First-principles data

Within WC, a (110) film of Ni (ca. 7 Å thick) is found to have an average DOS within approximately ±0.2 eV of the Fermi level of 1.742 states/eV per atom, a spin polarization near the Fermi level of -82.65 % and a maximum atom-resolved spin moment of 0.778 μB.
A sheet of rhombohedral Sb₂Se₃ (1 layer thick) was studied in r2SCAN+D3(BJ), where its electron affinity χ equals 4.8 eV. As measured, Sb2Se3 (Pnma) has an electron affinity of 4.15 eV.